DFT results

Formula	Symmetry	Functional	Result
Sr2Ca2BiSbO	I4mm	r2SCAN+rVV10	rms displacement along one axis at 0 K (Sr) 0.045 Å; rms displacement along one axis at 0 K (Ca) 0.050 Å; rms displacement along one axis at 0 K (Bi) 0.034 Å; rms displacement along one axis at 0 K (Sb) 0.039 Å; rms displacement along one axis at 0 K (O) 0.065 Å
scheelite-type silver perrhenate	-	r2SCAN	rms displacement along one axis at 0 K (Ag) 0.048 Å; rms displacement along one axis at 0 K (Re) 0.036 Å; rms displacement along one axis at 0 K (O) 0.066 Å
orthorhombic rubidium tetrathiophosphate (Rb3PS4)	Pnma	r2SCAN+rVV10	rms displacement along one axis at 0 K (Rb) 0.057 Å; rms displacement along one axis at 0 K (P) 0.050 Å; rms displacement along one axis at 0 K (S) 0.062 Å
monoclinic La2O2(O2)	C2/m	r2SCAN	rms displacement along one axis at 0 K (La) 0.032 Å; rms displacement along one axis at 0 K (O) 0.061 Å
CH5B9Br5Cs	P4/nmm	r2SCAN+rVV10	rms displacement along one axis at 0 K (Cs) 0.057 Å; rms displacement along one axis at 0 K (B) 0.063 Å; rms displacement along one axis at 0 K (C) 0.065 Å; rms displacement along one axis at 0 K (H) 0.140 Å; rms displacement along one axis at 0 K (Br) 0.057 Å
BaLa2(Te3O8)(TeO3)2	C2/c	r2SCAN	rms displacement along one axis at 0 K (Ba) 0.042 Å; rms displacement along one axis at 0 K (La) 0.034 Å; rms displacement along one axis at 0 K (Te) 0.036 Å; rms displacement along one axis at 0 K (O) 0.065 Å
orthorhombic Nd3Si2O8Cl	Pnma	r2SCAN	rms displacement along one axis at 0 K (Nd) 0.031 Å; rms displacement along one axis at 0 K (Si) 0.040 Å; rms displacement along one axis at 0 K (O) 0.057 Å; rms displacement along one axis at 0 K (Cl) 0.058 Å
monoclinic AgIrCl2F4	C2/m	r2SCAN	rms displacement along one axis at 0 K (Ag) 0.051 Å; rms displacement along one axis at 0 K (Ir) 0.036 Å; rms displacement along one axis at 0 K (Cl) 0.058 Å; rms displacement along one axis at 0 K (F) 0.072 Å
TaF5	C2/m	r2SCAN+rVV10	rms displacement along one axis at 0 K (Ta) 0.035 Å; rms displacement along one axis at 0 K (F) 0.068 Å
La2CoFeO6	R-3	r2SCAN+U	rms displacement along one axis at 0 K (La) 0.033 Å; rms displacement along one axis at 0 K (Co) 0.033 Å; rms displacement along one axis at 0 K (Fe) 0.036 Å; rms displacement along one axis at 0 K (O) 0.058 Å
rhombohedral LaInPO	R-3m	r2SCAN	rms displacement along one axis at 0 K (La) 0.033 Å; rms displacement along one axis at 0 K (In) 0.039 Å; rms displacement along one axis at 0 K (P) 0.049 Å; rms displacement along one axis at 0 K (O) 0.059 Å
trigonal Pd2ZrO6	P-31m	r2SCAN	rms displacement along one axis at 0 K (Pd) 0.028 Å; rms displacement along one axis at 0 K (Zr) 0.033 Å; rms displacement along one axis at 0 K (O) 0.053 Å
cubic Mg3ZnS4	P-43m	r2SCAN	rms displacement along one axis at 0 K (Mg) 0.059 Å; rms displacement along one axis at 0 K (Zn) 0.049 Å; rms displacement along one axis at 0 K (S) 0.053 Å
orthorhombic KNaAl2O(AsO4)2	Pnma	r2SCAN	rms displacement along one axis at 0 K (K) 0.065 Å; rms displacement along one axis at 0 K (Na) 0.077 Å; rms displacement along one axis at 0 K (Al) 0.045 Å; rms displacement along one axis at 0 K (As) 0.035 Å; rms displacement along one axis at 0 K (O) 0.059 Å
monoclinic Ba2YS3	C2/m	r2SCAN+rVV10	rms displacement along one axis at 0 K (Ba) 0.038 Å; rms displacement along one axis at 0 K (Y) 0.041 Å; rms displacement along one axis at 0 K (S) 0.052 Å
LaCuHf2N4	Cmcm	r2SCAN	rms displacement along one axis at 0 K (La) 0.032 Å; rms displacement along one axis at 0 K (Cu) 0.040 Å; rms displacement along one axis at 0 K (Hf) 0.029 Å; rms displacement along one axis at 0 K (N) 0.054 Å
orthorhombic LiMgVO4	Cmcm	r2SCAN	rms displacement along one axis at 0 K (Li) 0.089 Å; rms displacement along one axis at 0 K (Mg) 0.052 Å; rms displacement along one axis at 0 K (V) 0.037 Å; rms displacement along one axis at 0 K (O) 0.057 Å
rhombohedral MnSc2SnO6	R3	r2SCAN+U	rms displacement along one axis at 0 K (Mn) 0.044 Å; rms displacement along one axis at 0 K (Sc) 0.040 Å; rms displacement along one axis at 0 K (Sn) 0.031 Å; rms displacement along one axis at 0 K (O) 0.054 Å
rhombohedral NbSeI	R3m	r2SCAN+rVV10	rms displacement along one axis at 0 K (Nb) 0.036 Å; rms displacement along one axis at 0 K (Se) 0.041 Å; rms displacement along one axis at 0 K (I) 0.038 Å
monoclinic Dy2OS2	P21/c	r2SCAN	rms displacement along one axis at 0 K (Dy) 0.032 Å; rms displacement along one axis at 0 K (O) 0.053 Å; rms displacement along one axis at 0 K (S) 0.050 Å
delta-CsPbI3	Pnma	r2SCAN+rVV10	rms displacement along one axis at 0 K (Cs) 0.053 Å; rms displacement along one axis at 0 K (Pb) 0.043 Å; rms displacement along one axis at 0 K (I) 0.050 Å
NiGa2Cl8	C2/c	r2SCAN+U+rVV10	rms displacement along one axis at 0 K (Ni) 0.050 Å; rms displacement along one axis at 0 K (Ga) 0.049 Å; rms displacement along one axis at 0 K (Cl) 0.063 Å
Nowotny–Juza lithium zinc phosphide	-	r2SCAN	rms displacement along one axis at 0 K (Li) 0.085 Å; rms displacement along one axis at 0 K (Zn) 0.046 Å; rms displacement along one axis at 0 K (P) 0.048 Å
cubic silica (SiO2)	I-43m	r2SCAN	rms displacement along one axis at 0 K (Si) 0.043 Å; rms displacement along one axis at 0 K (O) 0.063 Å
monoclinic GdBiO4	C2/c	r2SCAN	rms displacement along one axis at 0 K (Gd) 0.031 Å; rms displacement along one axis at 0 K (Bi) 0.028 Å; rms displacement along one axis at 0 K (O) 0.057 Å
AsS2	P21	r2SCAN+rVV10	rms displacement along one axis at 0 K (As) 0.048 Å; rms displacement along one axis at 0 K (S) 0.058 Å
monoclinic Ca6Te5	C2/m	r2SCAN+rVV10	rms displacement along one axis at 0 K (Ca) 0.057 Å; rms displacement along one axis at 0 K (Te) 0.041 Å
triclinic AgCu3F7	P-1	r2SCAN	rms displacement along one axis at 0 K (Ag) 0.048 Å; rms displacement along one axis at 0 K (Cu) 0.048 Å; rms displacement along one axis at 0 K (F) 0.066 Å
triclinic KScHBP2O9	P-1	r2SCAN	rms displacement along one axis at 0 K (K) 0.063 Å; rms displacement along one axis at 0 K (Sc) 0.042 Å; rms displacement along one axis at 0 K (H) 0.155 Å; rms displacement along one axis at 0 K (B) 0.053 Å; rms displacement along one axis at 0 K (P) 0.040 Å; rms displacement along one axis at 0 K (O) 0.059 Å
monoclinic CaMoN3	C2/m	r2SCAN	rms displacement along one axis at 0 K (Ca) 0.049 Å; rms displacement along one axis at 0 K (Mo) 0.033 Å; rms displacement along one axis at 0 K (N) 0.057 Å
rhombohedral Sr3ErRhO6	R-3c	r2SCAN	rms displacement along one axis at 0 K (Sr) 0.038 Å; rms displacement along one axis at 0 K (Er) 0.029 Å; rms displacement along one axis at 0 K (Rh) 0.029 Å; rms displacement along one axis at 0 K (O) 0.056 Å
tetragonal Hg1201 (Ba2CuHgO4)	P4/mmm	r2SCAN	rms displacement along one axis at 0 K (Ba) 0.036 Å; rms displacement along one axis at 0 K (Cu) 0.039 Å; rms displacement along one axis at 0 K (Hg) 0.039 Å; rms displacement along one axis at 0 K (O) 0.064 Å